Calculated properties

compound; system; method; remark; net charge on O from ground-state IAO population analysis [e]
amorphous InGaZn4O7 capped with amorphous HfO2; "O atom (bonded to 3 Hf at 2.00 to 2.77 Å and 1 Zn at 2.07 Å; 2.3 Å from the defect's centre; 3.6 Å into the amorphous HfO2 from the interface) at an O vacancy (charge 0; 3.1 Å into the amorphous HfO2 from the interface) in a stack"; DFT-HSE06; "one small model of the interface; includes a wider rearrangement of the stack"; -0.87
interface model of orthorhombic Hf0.5Zr0.5O2(100) on a-Al2O3; "added O atom (bonded to 3 Al at 1.76 to 1.86 Å; 3.4 Å into the amorphous Al2O3 from the interface) at interstitial O (charge -2; 3.4 Å into the amorphous Al2O3 from the interface) in a stack"; DFT-HSE06; "one small model of the interface; the alloy is an ordered stand-in; includes a wider rearrangement of the stack; a lower structure may be missing"; -0.91
SiO2 on Si0.75Ge0.25(110) pseudomorphic to Si; "O atom (bonded to 2 Si at 1.62 Å with an angle of 128°; 2.2 Å from the defect's centre; 5.3 Å into the amorphous SiO2 from the interface) at a Si dangling bond (backed by three O) with added Cl (charge 0; 4.6 Å into the amorphous SiO2 from the interface) in a stack"; DFT-HSE06; one small model of the interface; -0.91
monolayer WSe2 capped with amorphous HfO2; "O atom (bonded to 3 Hf at 2.14 to 2.23 Å; 5.1 Å from the defect's centre; 2.8 Å into the amorphous HfO2 from the interface) at interstitial H (charge -1; 1.2 Å into the amorphous HfO2 from the interface) in a stack"; HSE06 on HSE06+D3(BJ) geometries; one small model of the interface; -0.83
m-HfO2(001)/a-SiO2 heterostructure; "O atom (bonded to 1 Si at 1.60 Å and 1 Hf at 2.00 Å with an angle of 129°; 8.1 Å from the defect's centre; 0.9 Å into the amorphous SiO2 from the other interface) at interstitial H (charge -1; 4.7 Å into the amorphous SiO2 from the interface) in a stack"; DFT-HSE06; one small model of the interface; -0.85
amorphous Al2O3 capped with amorphous ZrO2; "O atom (bonded to 3 Al at 1.72 to 1.88 Å; 1.8 Å from the defect's centre; 3.2 Å into the amorphous Al2O3 from the interface) at an O vacancy (charge +2; 2.0 Å into the amorphous Al2O3 from the interface) in a stack"; DFT-HSE06; "one small model of the interface; includes a wider rearrangement of the stack"; -0.89
HfO2/SiO2 on strained Si0.75Ge0.25(001) lattice-matched in plane to Si; "O atom (bonded to 2 Si at 1.62 to 1.63 Å with an angle of 149°; 2.7 Å from the defect's centre; at the Si0.75Ge0.25/SiO2 interface at the channel's lower face) at a Si dangling bond (backed by two Ge and one O) with added CH3 (charge 0; 1.1 Å into the amorphous SiO2 from the Si0.75Ge0.25/SiO2 interface at the channel's lower face) in a stack"; DFT-HSE06; "one small model of the interface; the alloy is an ordered stand-in"; -0.90
amorphous HfO2 on monolayer MoS2; "O atom (bonded to 4 Hf at 2.06 to 2.44 Å; 4.2 Å from the defect's centre; 4.0 Å into the amorphous HfO2 from the other interface) at an O vacancy (charge +2; 6.1 Å into the amorphous HfO2 from the interface) in a stack"; HSE06 on HSE06+D3(BJ) geometries; "one small model of the interface; includes a wider rearrangement of the stack"; -0.75
nitrided Si(001)/SiO2 stack; "O atom (bonded to 2 Si at 1.62 to 1.64 Å with an angle of 129°; 2.8 Å from the defect's centre; 4.9 Å into the amorphous SiO2 from the interface) at a Si dangling bond (backed by three O) with added OH (charge 0; 5.4 Å into the amorphous SiO2 from the interface) in a stack"; DFT-HSE06; one small model of the interface; -0.92
amorphous ZrO2 on amorphous SiO2; "O atom (bonded to 1 Si at 1.60 Å and 1 Zr at 2.00 Å with an angle of 102°; 2.3 Å from the defect's centre; 1.4 Å into the amorphous SiO2 from the interface) at interstitial H (charge -1; 2.5 Å into the amorphous SiO2 from the interface) in a stack"; DFT-HSE06; one small model of the interface; -0.86
amorphous InGaZnO4 capped with amorphous SiO2; "added O atom (bonded to 2 Ga at 1.91 to 1.92 Å, 1 In at 2.10 Å and 1 Zn at 2.11 Å; 4.4 Å into the amorphous InGaZnO4 from the interface) at interstitial O (charge -2; 4.4 Å into the amorphous InGaZnO4 from the interface) in a stack"; DFT-HSE06; "one small model of the interface; atoms move off their sites"; -0.88
amorphous In3GaZn2O8 capped with amorphous Al2O3; "O atom (bonded to 1 N at 1.22 Å; bonded to the added N; 1.7 Å into the amorphous In3GaZn2O8 from the interface) at an O vacancy with added N (charge +3; spin moment 2 μB; 1.1 Å into the amorphous In3GaZn2O8 from the interface) in a stack"; DFT-HSE06; "one small model of the interface; includes a wider rearrangement of the stack; atoms move off their sites"; -0.21
cation-terminated In0.5Ga0.5As(001) capped with Al2O3; "O atom (bonded to 3 Al at 1.75 to 1.86 Å; 1.6 Å from the defect's centre; 2.2 Å into the amorphous Al2O3 from the interface) at an O vacancy (charge 0; 1.7 Å into the amorphous Al2O3 from the interface) in a stack"; DFT-HSE06; "one small model of the interface; the alloy is an ordered stand-in; includes a wider rearrangement of the stack; its carriers may lie in a trap of the stack's own"; -0.89
Si(001)–Si4O5N2 interface; "added O atom (bonded to 2 Si at 1.59 to 1.65 Å with an angle of 120°; 0.5 Å into the Si from the interface) at interstitial O (charge 0; 0.5 Å into the Si from the interface) in a stack"; DFT-HSE06; one small model of the interface; -0.90
Al2O3-covered 4H-SiC(0001); "O atom (bonded to 3 Al at 1.80 to 1.87 Å; 2.6 Å from the defect's centre; 2.8 Å into the amorphous Al2O3 from the interface at the Si face (0001) of 4H-SiC) at interstitial H (charge -1; 2.8 Å into the amorphous Al2O3 from the interface at the Si face (0001) of 4H-SiC) in a stack"; DFT-HSE06; "one small model of the interface; includes a wider rearrangement of the stack; atoms move off their sites"; -0.89
amorphous SiO2 capped with amorphous Al2O3; "O atom (bonded to 3 Al at 1.76 to 1.82 Å; 2.6 Å from the defect's centre; 2.9 Å into the amorphous Al2O3 from the interface) at an O vacancy (charge 0; 5.2 Å into the amorphous Al2O3 from the interface) in a stack"; DFT-HSE06; one small model of the interface; -0.89
amorphous In3GaZn2O8 capped with amorphous HfO2; "O atom (bonded to 4 Hf at 2.10 to 2.17 Å; 3.4 Å from the defect's centre; 5.7 Å into the amorphous HfO2 from the interface) at interstitial H (charge +1; 5.6 Å into the amorphous HfO2 from the interface) in a stack"; DFT-HSE06; one small model of the interface; -0.75